Calculated properties

## SnGe7 (space group C2/m), In substituting for Sn, 1 in 4
r²SCAN results
density of states within about 0.4 eV of the Fermi level: 0.131 states/eV per atom

## rhombohedral titanium silver sulfide Ti3Ag3S8 (space group #166), neutral S-site vacancy (VS) (next to 1 Ag and 3 Ti), 28-atom cell
r²SCAN results
remark: doubtful: the average over energy may be far from the value at the Fermi level itself, and can even change the other way
density of states within about 0.4 eV of the Fermi level: 0.444 states/eV per atom

## monoclinic YSc3Si6Ge6 (space group #8)
r2SCAN+SOC results
density of states within about 0.4 eV of the Fermi level: 0.332 states/eV per atom

## Cu3Ti-type Cu3Sn
r²SCAN results
density of states within about 0.4 eV of the Fermi level: 0.254 states/eV per atom

## L12-ordered CoPt3, substitutional Nb impurity at the Co site (NbCo), 25% Nb
DFT-LDA results
density of states within about 0.4 eV of the Fermi level: 1.296 states/eV per atom
spin polarisation near the Fermi level: -44.75 %
net spin moment of the cell: 8.498 μB
largest spin moment on one atom: 2.013 μB

## orthorhombic Sc5Sb4Se (space group #71)
OFR2 results
density of states within about 0.4 eV of the Fermi level: 0.304 states/eV per atom

## tetragonal ordered Hf0.5Ti1.5NbN3 (space group #123), substitutional Zr impurity at the Hf site (ZrHf), 1 in 4
r2SCAN+SOC results
density of states within about 0.4 eV of the Fermi level: 0.411 states/eV per atom

## orthorhombic Ta5B2Si (space group #69), substitutional Ge impurity at the Si site (GeSi), 1 in 4
r²SCAN results
density of states within about 0.4 eV of the Fermi level: 0.305 states/eV per atom

## tetragonal intermetallic Ti3VCo4 (space group #123)
GGA-PBEsol results
density of states within about 0.4 eV of the Fermi level: 1.167 states/eV per atom
spin polarisation near the Fermi level: 20.20 %
largest spin moment on one atom: 1.043 μB

## trigonal Ta3MoSi2C6 (space group #156)
GGA-PBEsol results
density of states within about 0.4 eV of the Fermi level: 0.388 states/eV per atom

## rhombohedral Hf2Zr2C3O (space group #166)
r2SCAN+SOC results
density of states within about 0.4 eV of the Fermi level: 0.280 states/eV per atom

## V2Al3 (space group P4/m), Ge substituting for Al (next to 6 Al and 6 V), 1 in 18
GGA-PBEsol results
density of states within about 0.4 eV of the Fermi level: 0.727 states/eV per atom

## cubic intermetallic V7Ru (space group #229), neutral Ru-site vacancy (v_Ru), 32-atom cell
AM05 results
density of states within about 0.4 eV of the Fermi level: 1.346 states/eV per atom

## tetragonal intermetallic NbTa8 (space group #139)
vdW-DF-cx results
density of states within about 0.4 eV of the Fermi level: 1.366 states/eV per atom

## Ba2YMoO6 (space group Fm-3m), Co substituting for Y, 1 in 4
HSE results
density of states within about 0.4 eV of the Fermi level: 0.123 states/eV per atom
net spin moment of the cell: 0.000 μB
largest spin moment on one atom: 2.177 μB

## La2In3Al (space group Fmmm)
HSE results
density of states within about 0.4 eV of the Fermi level: 0.427 states/eV per atom